Simulation summary

With DFT-PBEsol, we obtain for InOSm$_3$ in Pm$\bar{3}$m a theoretical bandgap energy of 0.00 eV. Calculations on CsCl-type RuTa with DFT (LDA) yield an E$_{form}$ of -0.24 eV per atom. Calculations on MgHf2Pt4Zn in R-3m (+1.2% uniaxial strain along [0001]) with MACE-MPA-0 (machine-learned potential) yield an atomic volume of 17.0 Å^3/atom. Calculations on ClCsGeO$_6$ in P312 (under uniaxial strain of +1.6% in the [11$\bar{2}$0] direction, other dimensions fixed) with r2SCAN+D3(BJ) yield an electron band mass of 0.70 mₑ. Calculations on Se$_6$Sn$_5$ in R$\bar{3}$m (-1% isotropic strain within the (0001) plane) with DFT (LDA) yield a DOS near E$_F$ (about ±0.4 eV) of 0.450 states/eV per atom. Calculations on NbMoS4 in R3m (+1.5% shear strain between [11-20] and [1-100]) with r2SCAN+D3(BJ) yield a mean distance to the closest neighbouring atom of 2.430 Å, a d$_{min}$(Mo–first shell) of 2.411 Å and a longest Mo–neighbour distance in the first coordination sphere of 2.426 Å. Calculations on C$_3$Ge$_7$Si$_4$ in R3m with BEEF-vdW (remark: doubtful: it includes the strain energy of another functional's geometry) yield an E$_{form}$ of 0.42 eV per atom. With PET-MAD-S 1.6 (machine-learned potential), we obtain for C$_2$Hf$_3$NbSi$_2$ in P$\bar{3}$m1 (P$\bar{3}$m1 chemical order, 17% hetero-pairs) a shear modulus (VRH average) of 87.38 GPa, a Young's modulus (Voigt–Reuss–Hill average) of 221.8 GPa, a maximum zone-centre phonon frequency ω$_{max}$ of the modelled cell of 573.2 cm-1, an energy relative to the P3m1 ordering of 0.852 meV atom⁻¹, a Poisson's ratio (Voigt–Reuss–Hill average) of 0.269 and a longitudinal sound speed in the polycrystalline material of 5.318 km/s.